orthorhombic ordered Sn0.5Ge0.5S0.5Se0.5 (Pmn21, No. 31)
functional: DFT-LDA
calculated E_g^dir: 0.977 eV

monoclinic Na2CoRuO4 (C2/m, No. 12), biaxial ε_∥ = +0.8%, (100) plane
functional: GGA-PBE
unit-cell parameter a: 10.89 Å
unit cell dimension b: 3.052 Å
unit-cell parameter c: 5.340 Å
ρ_calc: 5.121 g/cm³
mean distance to the closest neighbouring atom: 2.136 Å
d_min(Co–first shell): 2.094 Å

tetragonal ZrVSi (P4/nmm, No. 129)
functional: GGA-PBEsol
calculated band gap E_g: 0.00 eV

hexagonal ordered Sn0.5Si0.5C (P63mc, No. 186), under +1.5% shear between [1-100] and [0001]
functional: PET-OMat-S (machine-learned potential)
energy difference ΔE with respect to the unstrained lattice: 0.823 meV per atom
tangential stress: 1.346 GPa